First-principles data

r2SCAN+rVV10 run on a shorted capacitor of polar (Pca21) Hf0.5Zr0.5O2 (001) between Mo(110) electrodes, 8 cation planes thick, ordered alloy, bcc Mo strained to fit the film, abrupt single-domain model, polarization counted from cubic fluorite, with Zn in place of all the outermost cations and 1 O removed for each outermost cation at its top interface, polarized away from the top interface, at the interface that the polarization points toward (remark: not checked against measurements; the film reconstructed here) finished: N_contacts/A for O(film)–Mo(electrode) = 11.4 per nm², d_min(O_film–Mo_electrode) = 2.10 Å, average O–Mo contact length (O in the film, Mo in the electrode) = 2.17 Å, N_contacts/A for Hf(film)–Mo(electrode) = 13.9 per nm², d_min(Hf_film–Mo_electrode) = 2.79 Å, average Hf–Mo contact length (Hf in the film, Mo in the electrode) = 3.29 Å